First-principles data

According to DFT-r2SCAN, PtHf7V8W4O48 (P1) has an atomic volume of 17.1 Å³ per atom.
At the DFT-r2SCAN level, orthorhombic Zr3MoSi4O16 (Pmm2) shows a magnetic moment of 0.00 μB per atom.
According to DFT-r2SCAN, hexagonal NaNi2SbTe2 (P6_3/mmc) has a ΔH_f of -0.43 eV atom⁻¹.
According to DFT-HSE06, orthorhombic perovskite BiInO3 (Pna2_1) has a computed band gap of 4.23 eV.
According to DFT-r2SCAN, Li5NbO5 (C2/m) has a ΔH_f of -2.46 eV atom⁻¹.
According to r2SCAN+rVV10, the (0001) surface of Sr2Mg12Mn4Rh9Pd8 (P-3m1) has a surface formation energy of 0.28 J m⁻².
At the DFT-r2SCAN level, orthorhombic SrCa5Cd2O8 (Cmmm) shows an atomic volume of 14.0 Å³ per atom.
At the DFT-r2SCAN level, rhombohedral Cu3CdPd12S7 (R3m) shows a ΔH_f of -0.34 eV atom⁻¹.
According to DFT-r2SCAN, monoclinic Hf3Au4Sn4 (Cm) has a magnetic moment of 0.00 μB per atom.
According to DFT-r2SCAN, HfPt3 (P63/mmc) has a D_calc of 19.77 g/cm³, an E_compound − E_competing phases of 31 meV/atom, an atomization energy per atom of 6.98 eV atom⁻¹ and a total DOS at the Fermi energy of 0.15 per eV per atom.
At the r2SCAN+rVV10 level, hexagonal K2Ca3Rh9P7 (P-6) shows a ΔH_f of -0.80 eV atom⁻¹.
At the DFT-r2SCAN level, the (101) facet of orthorhombic HoPd2Ge (Pnma) shows a work function of 3.29 eV.
At the DFT-r2SCAN level, monoclinic BeAl4B2O10 (P2_1/c) shows a G of 157 GPa and a Young's modulus E of 387 GPa.
According to r2SCAN+rVV10, Ba6Ge3B4N4 (Pm) has a bulk modulus B of 44 GPa.
At the DFT-r2SCAN level, the (116) facet of tetragonal Mn5Ga2Si (I4/mmm) shows a surface formation energy of 1.62 J m⁻².
At the r2SCAN+U level, monoclinic Ba2YFeO5 (P2_1/c) shows a D_calc of 5.51 g/cm³ and an E_compound − E_competing phases of -6 meV/atom.
At the r2SCAN+rVV10 level, the (121) facet of Cu3Ti-type Cu3Sn shows a surface formation energy of 1.33 J m⁻².
At the DFT-r2SCAN level, CrTiNb10Te16 (Pm) shows an atomic volume of 26.6 Å³ per atom.
At the r2SCAN, from the Fermi surface level, tetragonal NbRh (P4/mmm) shows a mean plasma frequency of 7.68 eV.
According to r2SCAN+U, CsRb3Mg2V2F12 (P63/mmc) has a ΔH_f of -3.26 eV atom⁻¹.
At the DFT-r2SCAN level, the (100) facet of cubic KWO3 (Pn-3) (remark: perhaps lowered by a distortion) shows a surface formation energy of 0.73 J m⁻².
At the DFT-r2SCAN level, monoclinic KCu2PaSe4 (C2/m) shows a bulk modulus B of 28 GPa.
According to DFT-HSE06, rhombohedral LaY12Zr2MoO24 (R-3) has a computed band gap of 0.92 eV.
At the r2SCAN+rVV10 level, tetragonal CuAlSiTe4 (I-4) shows a ΔH_f of -0.26 eV atom⁻¹.
According to r2SCANh, rhombohedral PbLu15Bi15PdO48 (R3) has a computed band gap of 2.89 eV.
At the DFT-r2SCAN level, rhombohedral Pd4VMo7N6 (R3m) shows a D_calc of 9.84 g/cm³, an E_compound − E_competing phases of 23 meV/atom, an atomization energy per atom of 5.41 eV atom⁻¹ and a total DOS at the Fermi energy of 0.57 per eV per atom.
According to r2SCAN+rVV10, triclinic KH2S3 (P-1) has a magnetic moment of 0.00 μB per atom.
According to DFT-r2SCAN, trigonal In3Ga8CmF36 (P321) has a D_calc of 4.94 g/cm³, an E_compound − E_competing phases of 37 meV/atom and an atomization energy per atom of 4.32 eV atom⁻¹.
At the band alignment in G0W0 (on r2SCAN's bands) level, the (010) facet of orthorhombic CsMgScSe3 (Cmcm) shows an IP (G0W0, most stable surface) of 4.21 eV and an electron affinity χ at the G_0W_0 level of 0.65 eV.
According to r2SCAN+rVV10, the (010) facet of orthorhombic Au2SiS3 (C222) (remark: may be polar) has a surface formation energy of 0.50 J m⁻².
At the DFT-r2SCAN level, the (001) facet of triclinic Ti8GeSi7 (P-1) shows a surface formation energy of 1.87 J m⁻².
At the r2SCAN+rVV10 level, monoclinic RbAuSe3 (C2/c) shows a bulk modulus B of 20 GPa.